| Formula | Space group | Case | Theory | Remark | Result | lab value |
|---|---|---|---|---|---|---|
| rock-salt SnAs | Fm-3m | - | PBEsol | - | electronic DOS in a window of about ±0.4 eV centered on the Fermi energy 0.354 states/eV per atom | - |
| rock-salt TiN | Fm-3m | - | revPBE | - | electronic DOS in a window of about ±0.4 eV centered on the Fermi energy 0.418 states/eV per atom | - |
| GeSi₃C₃Sn | P3m1 | - | PBEsol | - | electronic DOS in a window of about ±0.4 eV centered on the Fermi energy 0.121 states/eV per atom | - |
| Si₄Ge₃C | P4̄3m | neutral antisite carbon on the germanium sublattice (C_Ge), 32 atoms per supercell | optB86b-vdW | - | electronic DOS in a window of about ±0.4 eV centered on the Fermi energy 0.108 states/eV per atom | - |
| Zn₂Al₅ | C2/m | germanium-for-aluminum substitution (Ge_Al) (next to 6 Al and 6 Zn), 6.67% Ge substitution | PBE | - | electronic DOS in a window of about ±0.4 eV centered on the Fermi energy 0.377 states/eV per atom | - |
| ordered FeS₀.₅Se₀.₅ | P4/nmm | with +1.5% equibiaxial strain applied parallel to (001) | r²SCAN | doubtful | electronic DOS in a window of about ±0.4 eV centered on the Fermi energy 0.640 states/eV per atom | - |
| ordered InP₀.₅Sb₀.₅ | R3m | neutral native antimony interstitial (Sbᵢ), 28 atoms per supercell | PBEsol | - | electronic DOS in a window of about ±0.4 eV centered on the Fermi energy 0.140 states/eV per atom | - |
| W₂C | P3̄1m | titanium-for-tungsten substitution (Ti_W), 5.56% Ti substitution | PBE | - | electronic DOS in a window of about ±0.4 eV centered on the Fermi energy 0.511 states/eV per atom | - |
| VNiSi | F-43m | neutral Si vacancy, 24-atom cell | PBEsol | doubtful | electronic DOS in a window of about ±0.4 eV centered on the Fermi energy 0.848 states/eV per atom; spin polarization P close to the Fermi level 28.06 % | - |
| ordered W₀.₅Mo₀.₅N | P3m1 | with -1.6% equibiaxial strain applied parallel to (0001) | PBEsol | - | electronic DOS in a window of about ±0.4 eV centered on the Fermi energy 0.381 states/eV per atom | - |
| Ru2RhNiAl4 | R-3m | - | WC | - | electronic DOS in a window of about ±0.4 eV centered on the Fermi energy 0.220 states/eV per atom | - |
| L12 Ni₃Fe | - | - | LDA | - | electronic DOS in a window of about ±0.4 eV centered on the Fermi energy 0.899 states/eV per atom; spin polarization P close to the Fermi level -60.18 %; highest spin magnetic moment among all atomic sites 2.794 μB | ordered moment 2.99 μB (Cu3Au type, for Fe, ordered state) |
| PbSiGe₂ | P4̄m2 | arsenic-for-germanium substitution (As_Ge), site fraction 1/16 | r²SCAN | - | electronic DOS in a window of about ±0.4 eV centered on the Fermi energy 0.145 states/eV per atom | - |
| ordered Ta₀.₇₅Nb₀.₂₅S₂ | P3̄m1 | - | rVV10 | - | electronic DOS in a window of about ±0.4 eV centered on the Fermi energy 0.506 states/eV per atom | - |
| PtPdSi₂ | P2₁/m | neutral native silicon interstitial (Siᵢ), 32 atoms per supercell | r²SCAN | - | electronic DOS in a window of about ±0.4 eV centered on the Fermi energy 0.285 states/eV per atom | - |
| Ta₅Si₃ | Fmmm | antimony-for-silicon substitution (Sb_Si) (10-fold site), site fraction 1/12 | PBE | - | electronic DOS in a window of about ±0.4 eV centered on the Fermi energy 0.385 states/eV per atom | - |
| ZnAl₆ | R3̄m | neutral interstitial nitrogen atom (Nᵢ), 28 atoms per supercell | r²SCAN | - | electronic DOS in a window of about ±0.4 eV centered on the Fermi energy 0.331 states/eV per atom | - |
| YAlSi | Cmcm | - | r²SCAN | - | electronic DOS in a window of about ±0.4 eV centered on the Fermi energy 0.276 states/eV per atom | - |
| HfTi₂CN₂ | I4mm | - | PBEsol | doubtful: the k-mesh, or the interpolation on it, may be too coarse | electronic DOS in a window of about ±0.4 eV centered on the Fermi energy 0.312 states/eV per atom | - |
| NiCu3Al4 | P4/mmm | In substituting for Al (14-fold site), 25% In | PBEsol | - | electronic DOS in a window of about ±0.4 eV centered on the Fermi energy 0.237 states/eV per atom | - |
| W₃GeSi₅ | Cm | - | LDA (VWN) | - | electronic DOS in a window of about ±0.4 eV centered on the Fermi energy 0.156 states/eV per atom | - |
| PdAu₂Cu₃Sn₆ | R3 | - | TPSS | - | electronic DOS in a window of about ±0.4 eV centered on the Fermi energy 0.339 states/eV per atom | - |
| TaW2Mo2C5 | P3m1 | Mn substituting for W (site 1 of 2), 25% Mn | r2SCAN+SOC | - | electronic DOS in a window of about ±0.4 eV centered on the Fermi energy 0.328 states/eV per atom | - |
| Cu₄In₃Sn | Pmm2 | - | PBE | - | electronic DOS in a window of about ±0.4 eV centered on the Fermi energy 0.333 states/eV per atom | - |